Simulation summary

According to DFT (r2SCAN), TiTcPtAl [F-43m] has a Hill-averaged shear modulus GH of 126.3 GPa, a Hill Young's modulus EH of 318.7 GPa, an elastic modulus C11 of 400.0 GPa, an elastic modulus C12 of 135.0 GPa and an elastic modulus C44 of 122.2 GPa. According to MACE-MPA-0 (machine-learned potential), Al4Hf5 [No. 193] has a Hill-averaged shear modulus GH of 61.20 GPa, a Hill Young's modulus EH of 155.8 GPa, an elastic modulus C11 of 200.1 GPa, an elastic modulus C12 of 79.24 GPa, an elastic modulus C13 of 59.55 GPa and an elastic modulus C33 of 230.2 GPa. At the MACE-MPA-0 (machine-learned potential) level, Ga2In3P5 [No. 119] shows a Hill-averaged shear modulus GH of 34.42 GPa, a Hill Young's modulus EH of 89.19 GPa, an elastic modulus C11 of 122.6 GPa, an elastic modulus C12 of 35.60 GPa, an elastic modulus C13 of 57.53 GPa and an elastic modulus C33 of 108.7 GPa. At the MACE-MPA-0 (machine-learned potential) level, Co6NiSn2Ta2 [No. 156] shows a Hill-averaged shear modulus GH of 31.31 GPa, a Hill Young's modulus EH of 88.88 GPa, an elastic modulus C11 of 246.0 GPa, an elastic modulus C12 of 194.6 GPa, an elastic modulus C13 of 119.0 GPa and an elastic modulus C33 of 292.8 GPa. According to SevenNet-0 (machine-learned potential), N3Ti4 [No. 139] has a Hill-averaged shear modulus GH of 138.0 GPa, a Hill Young's modulus EH of 351.0 GPa, an elastic modulus C11 of 529.5 GPa, an elastic modulus C12 of 138.4 GPa, an elastic modulus C13 of 130.1 GPa and an elastic modulus C33 of 454.6 GPa. According to SevenNet-l3i5 (machine-learned potential), BaCa2NP [P4/mmm] has a Hill-averaged shear modulus GH of 34.07 GPa, a Hill Young's modulus EH of 83.28 GPa, an elastic modulus C11 of 113.8 GPa, an elastic modulus C12 of 33.54 GPa, an elastic modulus C13 of 18.09 GPa and an elastic modulus C33 of 88.82 GPa. At the PET-OMat-S (machine-learned potential) level, CaPb4S5 [I4/m] shows a Hill-averaged shear modulus GH of 28.23 GPa, a Hill Young's modulus EH of 71.94 GPa, an elastic modulus C11 of 110.5 GPa, an elastic modulus C12 of 30.01 GPa, an elastic modulus C13 of 17.73 GPa and an elastic modulus C33 of 126.1 GPa. According to MACE-MPA-0 (machine-learned potential), Au2InSm2 [No. 65] has a Hill-averaged shear modulus GH of 28.33 GPa, a Hill Young's modulus EH of 74.02 GPa, a polycrystalline Poisson's ratio ν (Hill average) of 0.306, an isotropic aggregate VP of 3.081 km s⁻¹, a transverse elastic wave velocity in the polycrystal of 1.628 km s⁻¹ and a Debye temperature (elastic) of 184.9 K. At the PET-OMat-S (machine-learned potential) level, KPtH3 [P63/mmc] shows a Hill-averaged shear modulus GH of 14.09 GPa, a Hill Young's modulus EH of 36.40 GPa, an elastic modulus C11 of 30.60 GPa, an elastic modulus C12 of 12.59 GPa, an elastic modulus C13 of 5.52 GPa and an elastic modulus C33 of 229.7 GPa. According to PET-OMAD-S (machine-learned potential), kotulskite (PdTe) [P63/mmc] has a Hill-averaged shear modulus GH of 24.05 GPa, a Hill Young's modulus EH of 67.21 GPa, an elastic modulus C11 of 140.0 GPa, an elastic modulus C12 of 102.8 GPa, an elastic modulus C13 of 83.67 GPa and an elastic modulus C33 of 160.5 GPa. At the PET-MAD-S 1.6 (machine-learned potential) level, C2TaV2 [No. 71] shows a Hill-averaged shear modulus GH of 108.0 GPa, a Hill Young's modulus EH of 278.8 GPa, a polycrystalline Poisson's ratio ν (Hill average) of 0.291, an isotropic aggregate VP of 6.385 km s⁻¹, a transverse elastic wave velocity in the polycrystal of 3.467 km s⁻¹ and a Debye temperature (elastic) of 512.5 K. According to DFT (PBEsol), Sr3Bi2 [R-3] has a Hill-averaged shear modulus GH of 17.14 GPa, a Hill Young's modulus EH of 42.91 GPa, an elastic modulus C11 of 56.91 GPa, an elastic modulus C12 of 22.44 GPa, an elastic modulus C13 of 14.86 GPa and an elastic modulus C33 of 44.47 GPa. According to SevenNet-0 (machine-learned potential), Ta2CoIrSi2 [P-4m2] has a Hill-averaged shear modulus GH of 30.74 GPa, a Hill Young's modulus EH of 87.72 GPa, an elastic modulus C11 of 222.4 GPa, an elastic modulus C12 of 187.0 GPa, an elastic modulus C13 of 178.1 GPa and an elastic modulus C33 of 269.6 GPa. According to SevenNet-l3i5 (machine-learned potential), Co3Mn5V3Zn [No. 156] has a Hill-averaged shear modulus GH of 69.68 GPa, a Hill Young's modulus EH of 186.6 GPa, an elastic modulus C11 of 298.4 GPa, an elastic modulus C12 of 129.7 GPa, an elastic modulus C13 of 144.9 GPa and an elastic modulus C33 of 303.8 GPa. According to EAM (force field), Ag14AlCo [No. 65] has a Hill-averaged shear modulus GH of 34.12 GPa, a Hill Young's modulus EH of 92.51 GPa, a polycrystalline Poisson's ratio ν (Hill average) of 0.356, an isotropic aggregate VP of 3.915 km s⁻¹, a transverse elastic wave velocity in the polycrystal of 1.853 km s⁻¹ and a Debye temperature (elastic) of 243.0 K. According to optPBE-vdW, AsCaCd2Sb [No. 156] has a Hill-averaged shear modulus GH of 22.08 GPa, a Hill Young's modulus EH of 56.65 GPa, an elastic modulus C11 of 79.45 GPa, an elastic modulus C12 of 32.36 GPa, an elastic modulus C13 of 25.02 GPa and an elastic modulus C33 of 69.57 GPa. According to DFT (PBEsol), KLaBr4 [P4/mmm] has a Hill-averaged shear modulus GH of 11.49 GPa, a Hill Young's modulus EH of 29.97 GPa, an elastic modulus C11 of 50.87 GPa, an elastic modulus C12 of 30.77 GPa and an elastic modulus C13 of 11.42 GPa. At the PET-OMAD-S (machine-learned potential) level, AgNb2 [No. 69] shows a Hill-averaged shear modulus GH of 40.52 GPa, a Hill Young's modulus EH of 111.3 GPa, a polycrystalline Poisson's ratio ν (Hill average) of 0.373, an isotropic aggregate VP of 4.603 km s⁻¹, a transverse elastic wave velocity in the polycrystal of 2.068 km s⁻¹ and a Debye temperature (elastic) of 269.3 K. According to PET-OMAD-S (machine-learned potential), S8Sn2TiW [No. 12] has a Hill-averaged shear modulus GH of 24.15 GPa, a Hill Young's modulus EH of 59.04 GPa, a polycrystalline Poisson's ratio ν (Hill average) of 0.222, an isotropic aggregate VP of 3.825 km s⁻¹, a transverse elastic wave velocity in the polycrystal of 2.285 km s⁻¹ and a Debye temperature (elastic) of 269.9 K. At the PET-MAD-S 1.6 (machine-learned potential) level, kesterite Ag2S4SiZn shows a Hill-averaged shear modulus GH of 14.90 GPa, a Hill Young's modulus EH of 41.43 GPa, an elastic modulus C11 of 81.86 GPa, an elastic modulus C12 of 58.67 GPa, an elastic modulus C13 of 54.41 GPa and an elastic modulus C33 of 69.61 GPa. At the MACE-MPA-0 (machine-learned potential) level, Pt3Tl7 [Im-3m] shows a Hill-averaged shear modulus GH of 15.50 GPa, a Hill Young's modulus EH of 42.15 GPa, an elastic modulus C11 of 68.57 GPa, an elastic modulus C12 of 40.94 GPa, an elastic modulus C44 of 16.73 GPa and a polycrystalline Poisson's ratio ν (Hill average) of 0.360. According to r2SCAN+D3(BJ), SSeSi [No. 25] has a Hill-averaged shear modulus GH of 18.07 GPa, a Hill Young's modulus EH of 45.81 GPa and a polycrystalline Poisson's ratio ν (Hill average) of 0.268. According to PET-MAD-S 1.6 (machine-learned potential), Pt2PbGe2 [P63/mmc] has a Hill-averaged shear modulus GH of 33.99 GPa, a Hill Young's modulus EH of 92.02 GPa, an elastic modulus C11 of 144.8 GPa, an elastic modulus C12 of 84.75 GPa, an elastic modulus C13 of 79.39 GPa and an elastic modulus C33 of 168.4 GPa. At the PET-OMAD-S (machine-learned potential) level, C2HfIn2V3 [No. 156] shows a Hill-averaged shear modulus GH of 85.14 GPa, a Hill Young's modulus EH of 212.0 GPa, an elastic modulus C11 of 243.9 GPa, an elastic modulus C12 of 71.08 GPa, an elastic modulus C13 of 93.23 GPa and an elastic modulus C33 of 244.9 GPa. According to PET-MAD-S 1.6 (machine-learned potential), F6SrW [No. 225] (initially in the Fm-3m phase) has a Hill-averaged shear modulus GH of 19.56 GPa, a Hill Young's modulus EH of 52.12 GPa, an energy relative to the P312 phase of -9.51 meV atom⁻¹ and a polycrystalline Poisson's ratio ν (Hill average) of 0.332. According to PET-MAD-S 1.6 (machine-learned potential), CInNNb [No. 187] has a Hill-averaged shear modulus GH of 109.5 GPa, a Hill Young's modulus EH of 283.6 GPa, an elastic modulus C11 of 412.2 GPa, an elastic modulus C12 of 164.6 GPa, an elastic modulus C13 of 114.5 GPa and an elastic modulus C33 of 456.4 GPa. According to PET-OMat-S (machine-learned potential), N3NbTa2 [No. 174] has a Hill-averaged shear modulus GH of 174.6 GPa, a Hill Young's modulus EH of 438.4 GPa, an elastic modulus C11 of 501.6 GPa, an elastic modulus C12 of 214.2 GPa, an elastic modulus C13 of 160.2 GPa and an elastic modulus C33 of 622.6 GPa. According to MACE-MPA-0 (machine-learned potential), Cu2Fe3 [No. 166] (remark: not the ground state) has a Hill-averaged shear modulus GH of 25.49 GPa, a Hill Young's modulus EH of 71.20 GPa, an elastic modulus C11 of 192.2 GPa, an elastic modulus C12 of 93.34 GPa, an elastic modulus C13 of 59.02 GPa and an elastic modulus C33 of 225.2 GPa. At the MACE-MPA-0 (machine-learned potential) level, In4STe5 [No. 12] shows a Hill-averaged shear modulus GH of 8.70 GPa, a Hill Young's modulus EH of 22.31 GPa, a polycrystalline Poisson's ratio ν (Hill average) of 0.282, an isotropic aggregate VP of 2.209 km s⁻¹, a transverse elastic wave velocity in the polycrystal of 1.217 km s⁻¹ and a Debye temperature (elastic) of 127.3 K. At the EAM (force field) level, Cu3FeZr4 [No. 123] shows a Hill-averaged shear modulus GH of 44.27 GPa, a Hill Young's modulus EH of 118.0 GPa, an elastic modulus C11 of 143.8 GPa, an elastic modulus C12 of 104.7 GPa, an elastic modulus C13 of 104.1 GPa and an elastic modulus C33 of 148.1 GPa. According to PET-OMat-S+D3(BJ) (machine-learned potential), BiGaHf2Pd2 [No. 115] has a Hill-averaged shear modulus GH of 54.20 GPa, a Hill Young's modulus EH of 142.6 GPa, an elastic modulus C11 of 205.3 GPa, an elastic modulus C12 of 82.61 GPa, an elastic modulus C13 of 97.55 GPa and an elastic modulus C33 of 191.4 GPa. At the vdW-DF-C09 level, CaS2 [No. 33] shows a Hill-averaged shear modulus GH of 22.19 GPa, a Hill Young's modulus EH of 58.54 GPa, a polycrystalline Poisson's ratio ν (Hill average) of 0.319, an isotropic aggregate VP of 5.637 km s⁻¹ and a transverse elastic wave velocity in the polycrystal of 2.905 km s⁻¹.